Simulation summary

Calculations on N_O in amorphous In-Ga-Zn-O (In:Ga:Zn = 1:1:4) (site: O, original bonds: O–Zn 1.90 Å, O–Zn 1.91 Å, O–In 2.07 Å) with hybrid DFT (HSE06) (remark: a learned potential made the glass; not checked against measurements, and a related check on crystals missed; the RPA puts such levels lower in energy; one site in one model; may include the glass's own relaxation; includes a lasting rearrangement of the glass) yield a (+/−) charge transition level below the CBM of 0.98 eV. With DD-PBE0, we obtain for interstitial O in amorphous In-Ga-Zn-O with an In:Ga:Zn atomic ratio of 1:3:6 (at the position where it settles into a peroxide moiety at charge 0, one O threefold coordinated by Zn at 1.92, 1.95 and 2.24 Å, the other twofold at 1.98 and 2.10 Å) (remark: a learned potential made the glass; not checked against measurements, and a related check on crystals missed; a single hole may be bound too weakly; one site in one model; includes a lasting rearrangement of the glass) a (0/−) charge transition level below the CBM of 1.02 eV, a (−/2−) charge transition level below the CBM of 2.03 eV, a (0/−) charge transition level above the VBM of 2.92 eV and a (−/2−) charge transition level above the VBM of 1.91 eV. With DFT (r2SCAN), we obtain for amorphous indium gallium oxide (In:Ga = 3:1 in atomic ratio) with interstitial oxygen (site forming a peroxide in charge state 0, one O bonded to Ga (1.96 Å) and In (2.20 Å), the other to Ga (1.88 Å) and In (2.56 Å)) (remark: a learned potential made the glass; not checked against measurements, and a related check on crystals missed; a single hole may be bound too weakly; one site in one model) a (0/−) charge transition level below the CBM of 0.38 eV, a (−/2−) charge transition level below the CBM of 0.71 eV, a (0/−) charge transition level above the VBM of 0.89 eV and a (−/2−) charge transition level above the VBM of 0.55 eV. Calculations on amorphous Ga2O3 with an O vacancy (180-atom cell, configuration 3) with HSE06 (relaxed in HSE06) (remark: a learned potential made the glass; not checked against measurements; the RPA puts such levels lower in energy) yield a depth of the thermodynamic transition level ε(+2/0) below the CBM, using the most stable site for each charge of 0.32 eV. With DFT (r2SCAN), we obtain for N_O in amorphous In-Ga-Zn-O (In:Ga:Zn = 1:2:1) (O site originally coordinated by three Zn at 1.93, 1.94 and 2.01 Å and one Ga at 2.02 Å) (remark: a learned potential made the glass; not checked against measurements, and a related check on crystals missed; a single hole may be bound too weakly; one site in one model) a (+/0) charge transition level below the CBM of 0.88 eV, a (0/−) charge transition level below the CBM of 0.40 eV, a (+/0) charge transition level above the VBM of 0.52 eV and a (0/−) charge transition level above the VBM of 1.01 eV. With DD-PBE0, we obtain for interstitial O in amorphous In-Ga-Zn-O with an In:Ga:Zn atomic ratio of 4:1:1 (site that forms a peroxide in charge state 0, with one O bonded to In at 2.16 and 2.18 Å and the other to Zn at 2.07 Å and In at 2.32 and 2.40 Å) (remark: a learned potential made the glass; not checked against measurements, and a related check on crystals missed; a single hole may be bound too weakly; one site in one model) a (0/−) charge transition level below the CBM of 0.82 eV, a (−/2−) charge transition level below the CBM of 1.68 eV, a (0/−) charge transition level above the VBM of 2.30 eV and a (−/2−) charge transition level above the VBM of 1.44 eV. Calculations on F_O in amorphous In-Ga-Zn-O (In:Ga:Zn = 4:2:3) (averaged across sites) with HISS (remark: a learned potential made the glass; not checked against measurements; some of its traps are shallow in r2SCAN, and may ionise in a larger cell) yield a (+/−) charge transition level below the CBM of -0.50 eV. Calculations on interstitial O2 in a-InGaZnO with In:Ga:Zn = 3:2:1 (at a site next to a void, relaxing in charge state 0 to triplet O2 with one O–In bond of 2.63 Å and the other O not bonded to any metal) with DFT (r2SCAN) (remark: a learned potential made the glass; not checked against measurements, and a related check on crystals missed; one site in one model) yield a (0/2−) charge transition level below the CBM of 0.32 eV, a (0/−) charge transition level below the CBM of 0.66 eV and a (−/2−) charge transition level below the CBM of -0.02 eV.